Computed values

InGaZnO4 (amorphous, quench rate = 3 K/ps), O atom (bonded to 1 In and 2 Ga; 2.62 Å from the defect) at an O vacancy (charge +2; the missing O was bonded to 1 In and 2 Ga; nearest metals Ga at 2.2 Å, In at 2.5 Å, Ga at 2.7 Å, Ga at 3.2 Å and In at 3.7 Å) by HSE06 on r2SCAN geometries (remark: such values missed their lab check; a learned potential made the glass; includes a lasting rearrangement of the glass) → ¹⁷O quadrupole coupling C_Q (eQV_zz/h) 5.54 MHz